Simulation summary

| formula | theory | result |
|---|---|---|
| a Σ3(112) grain boundary in Mo with O in hole 1 and S in hole 2, in a 3-fold cell | PET-MAD (a learned potential) | segregation energy per defect -0.658 eV; boundary energy 0.00853 J/m²; excess volume 0.555 Å |
| a (10-14) grain boundary in Ru with Cl in hole 1 | PET-MAD (a learned potential) | segregation energy per defect -1.88 eV; boundary energy 0.459 J/m²; excess volume 0.645 Å |
| O–Si⁴⁺–O hop of H around site 45 (∠Si–O–Si = 156° and 132°) in model A of a thick, rough Si(001)–SiO2 interface at strain ε = -1.5% | HSE | formation energy relative to the atom in crystalline Si 0.404 eV; migration barrier 1.09 eV |
| O hopping along Si²⁺-NH(for O)-Si⁴⁺ at a Si(001)/SiO2 interface, model B (across 22: Si-O-Si 151°) | PET-MAD (a learned potential) | formation energy relative to the atom in crystalline Si 2.61 eV; migration barrier 1.23 eV |
| C hopping along Pb(for Si⁰)-Si¹⁺-O at a Si(110)/SiO2 interface, model G (entry 50: Si-Si 2.38 Å, Si-O-Si 150°) at -4.0% strain | PET-MAD (a learned potential) | formation energy relative to the atom in crystalline Si 0.293 eV; energy change in the hop 3.30 eV |
| Sn_Si in the film at the a-Ti0.33Si0.67/Si interface (sample 3, site 1, neighbors: 4 Si) | a tunnelling model on r2SCAN (VASP, relaxed, force limit: 0.01, spin orbit: False) | log10 of the contact resistivity in Ω cm² -9.01 |
| substitutional P on Si site 4 (1 Ni, 2 Ge and 2 Si neighbors) in plane 2 of the amorphous Ni0.50(Si,Ge)0.50/Si0.5Ge0.5 interface (sample 4) | a tunnelling model on HSE06 (our DFT code, unrelaxed) | log10 of the contact resistivity in Ω cm² -9.07 |
| the insertion of In(CH3) into H3Si-SnH3 | MP2 (PySCF) | insertion barrier 80.61 kJ/mol; reaction energy -63.63 kJ/mol; singlet-triplet gap of the attacker 200.55 kJ/mol |